Simulation summary

NiVSrAs<sub>2</sub> [I-4m2, tetragonal], neutral missing nickel atom, 25-atom host supercell by r²SCAN+rVV10 → D(E) averaged from about 0.4 eV below to about 0.4 eV above E<sub>F</sub> 0.467 states/eV per atom, spin polarisation near the Fermi level 48.48 %, net magnetic moment of the simulation cell (spin only) 5.151 μ_B, largest local spin magnetic moment μ<sub>spin</sub> 1.534 μ_B